First-principles data

formula; case; functional; result
Ge(110) surface with all other surface sites capped by H; reaction SiH3Cl(g) → SiH3* + Cl* (dissociative adsorption) at two bonded surface atoms (bare Ge and bare Ge), 1.36 nm² supercell; r²SCAN+rVV10; "length of the new Si-Ge bond in the product 2.39 Å; length of the new Cl-Ge bond in the product 2.21 Å"
2×1-reconstructed clean Si(001); "reaction Si3H8(g) → SiH(SiH3)2* + H* (dissociative adsorption; SiH(SiH3)2 goes to the Ge atom and H to the Si atom) at the two atoms of one dimer (bare Si and bare Ge), 2.36 nm² supercell"; r²SCAN+rVV10; "length of the new Si-Ge bond in the product 2.39 Å; length of the new H-Si bond in the product 1.49 Å"